{"formula": "ordered Cu2ZnSi0.5Ge0.5S2Te2", "sg": "Amm2", "xc": "DFT-r2SCAN", "formation energy [eV/atom]": -0.36}
{"formula": "RhTeBr", "sg": "C2/m", "xc": "r²SCAN+D3(BJ)", "formation energy [eV/atom]": -0.63}
{"formula": "Pt2BiSe3", "sg": "R-3m", "case": "Pb_Bi, 1 of 4 replaced", "xc": "rev-vdW-DF2", "remark": "doubtful: it includes the strain energy of another functional's geometry", "substitution energy [eV]": -0.33}
{"formula": "SrMg11Pt", "sg": "C2/m", "case": "Ba_Sr, 1 of 4 replaced", "xc": "DFT-r2SCAN", "substitution energy [eV]": 0.08}
{"formula": "Y4ScS4", "sg": "I4/m", "case": "(100) surface, 8.4 Å film", "xc": "DFT-r2SCAN", "density of states within about 0.2 eV of the Fermi level [states/eV per atom]": 0.554}
{"formula": "tetragonal perovskite BaTiO3", "case": "Sr_Ba, 1 of 8 replaced", "xc": "DFT-r2SCAN", "lattice constant a [Å]": 3.965, "lattice constant c [Å]": 4.085, "mean distance from the doped site to its 12 nearest neighbours [Å]": 2.803, "change in volume per atom [%]": -1.051}
{"formula": "Fe2Si", "sg": "P-3m1", "case": "Sn substituting for Fe (next to 2 Fe and 6 Si), 1 in 24", "xc": "DFT-r2SCAN", "remark": "doubtful: the cells may be in different spin or electronic states, so their differences needn't come from the stated change", "density of states within about 0.4 eV of the Fermi level [states/eV per atom]": 0.655, "spin polarisation near the Fermi level [%]": -32.45, "net spin moment of the cell [μB]": 44.17}
{"formula": "MnFe2PdNi2", "case": "(110) film, thickness t ≈ 7 Å (ordered-cell indices), Co substitution at the outermost Mn sites", "xc": "HSEsol", "magnetic moment [μB/atom]": 1.86}